Calculated properties

Task: estimate the r2SCAN+rVV10 result for the ligand transfer Cl* + Zn(C2H5)2 → C2H5* + ZnCl(C2H5), which hands C2H5 to a top Co atom (originally bonded to 5 Cl) on CoCl<sub>2</sub> surface with (10-14) orientation (periodic surface cell, 1.49 nm² in area).
Answer: carbon-cobalt distance in the transition-state geometry, for the bond that forms 2.11 angstrom, zinc-chlorine distance in the transition-state geometry, for the bond that forms 2.54 angstrom, zinc-carbon distance in the transition-state geometry, for the bond that breaks 2.18 angstrom, chlorine-cobalt distance in the transition-state geometry, for the bond that breaks 2.69 angstrom and ω<sub>imag</sub> at the TS, lower bound on its absolute value 187 cm-1